r2SCAN+rVV10 gives Si2Te (No. 63) a density of 3.93 g/cc, an E_hull (compound itself excluded from the hull) of 53 meV atom⁻¹, a cohesive energy of the solid of 4.05 eV per atom and an electronic DOS g(E_F) of 0.08 per eV per atom.
r2SCAN with independent particles and HSE06's gap, at 589 nm predicts that bismuth tungstate (Bi2WO6) (No. 41) has a Δn at 589 nm (for hν < direct E_g) of 0.067 and a refractive index at 589 nm (for photon energies below the direct gap) of 2.38.
r2SCAN predicts that Zr6CN2 (P42/mnm) has an atomic volume of 16.5 Å³ per atom.
r2SCAN+rVV10 predicts that Sr2InGe (No. 11) has a density of 4.70 g/cc, an E_hull (compound itself excluded from the hull) of 21 meV atom⁻¹, a cohesive energy of the solid of 3.29 eV per atom and an electronic DOS g(E_F) of 0.49 per eV per atom.
r2SCAN+rVV10 predicts that ZrTiTe4 (P2/m) has a G-modulus of 20 GPa and an E of 49 GPa.
r2SCAN predicts that Sc3AlN2 (P63/mmc) has a cutoff MFP giving half of the total lattice thermal conductivity at 300 K by the BTE with the r2SCAN meta-GGA of 23.1 nm, a four-phonon (4ph) share of scattering among the phonons responsible for heat transport at 300 K from the Peierls–Boltzmann equation in r2SCAN of 7.4 % and a relative increase in r²SCAN κ_lat at T = 300 K on removing phonon-isotope scattering of 0.03 %.
Boltzmann equation in the hybrid HSE06 predicts that ScB3O6 (No. 72) (temperature: 300) has a HSE06 lattice thermal conductivity κ_lat at 300 K, averaged over x, y and z of 6.34 W/m-K, a lowest directional lattice thermal conductivity at 300 K from the Boltzmann transport equation with HSE06 of 4.83 W/m-K, a max-to-min anisotropy ratio of the phonon thermal conductivity at 300 K from HSE06 BTE calculations of 1.91, a phonon ⟨Γ/ω⟩ at 300 K (HSE06, BTE) of 2.27 % and a relative weight of the Wigner coherence term in κ_lat at 300 K (BTE with the HSE06 hybrid functional) of 9.71 %.
r2SCAN, from the elastic constants gives tetragonal lithium metaborate a v_L (polycrystal) of 10.72 km/s, a polycrystalline transverse sound velocity of 6.46 km/s and a Debye temperature θ_D calculated from elastic constants of 1092 K.
r2SCAN gives La2Cu2Cd (No. 65) a superconducting gap variation across the Fermi surface (r2SCAN, SOC-corrected where applicable) of 40 %, a defect-free London length λ_L calculated with r2SCAN, including the spin-orbit correction if any of 67 nm, a clean-limit coherence length (r2SCAN, with any SOC correction) of 133 nm, an electron–phonon coupling constant times mean square phonon energy of 64.1 meV² and a logarithmic average phonon frequency ω_log in r2SCAN, including any spin-orbit correction of 7.3 meV.
r2SCAN+rVV10 predicts that Ba7Nb4MoO20(10-10) (No. 156) has a surface energy per unit area of 1.04 J m-2.
r2SCAN gives chalcopyrite AGSe a κ_L along the highest-κ direction at 300 K (r2SCAN, BTE) of 0.87 W/m-K.
TASK gives CaC2 (I4/mmm) a calculated E_g^dir − E_g (TASK) of 1.06 eV.